Computed values

| crystal | symmetry | case | theory | result |
|---|---|---|---|---|
| monoclinic hafnium oxide | P2$_{1}$/c, no. 14 | Ti-N pair (Ti$_{Hf}$–N$_{i}$), charge +2, spin 1/2, about C1 symmetry, nucleus: Hf with 7 O at 2.06 to 2.28 Å and 1 N at 2.43 Å, 2.43 Å from the atom with the most spin | DD-PBE0 on HSE06 geometries | net spin within the atom's Voronoi cell -0.006 electrons |
| HZO | Pc, no. 7 | La-vacancy pair (LaZr–VO), polar orthorhombic phase, Hf and Zr in alternate (001) planes, charge 0, spin 1/2, on the O site with 1 Hf and 2 Zr at a mean 2.11 Å, about C1 symmetry, nucleus: Hf with 6 O at 2.04 to 2.20 Å, with the most spin | HSE06 | net spin within the atom's Voronoi cell 0.252 electrons; N$_{s}$↑ − N$_{s}$↓ in the atom's PAW sphere 0.005 electrons; p-projected spin magnetization within the atom's PAW sphere 0.007 electrons; atomic d spin population ρ$_{d}$ (PAW sphere) 0.111 electrons |